an O vacancy near the interface of SiO2 on the polar faces of 4H-SiC, 3.1 Å into the amorphous SiO2 from interface 1, the Si face, (0001), of 4H-SiC against SiO2 by DFT-HSE06 (remark: one site in one model; shallow levels aren't counted) -> thermodynamically stable charge state with EF at the 4H-SiC valence band maximum 2 e, stable charge state for EF at the 4H-SiC conduction band minimum 0.00 e